Simulation summary

We ran HSEsol on As(Te) in Pd₇SnP₂Te₂ [I4/mmm, tetragonal] (1 in 4) (remark: doubtful: the average over energy may be far from the value at the Fermi level itself, and can even change the other way) and found that its electronic density of states near the Fermi level (within about 0.4 eV) is 0.279 states/eV per atom.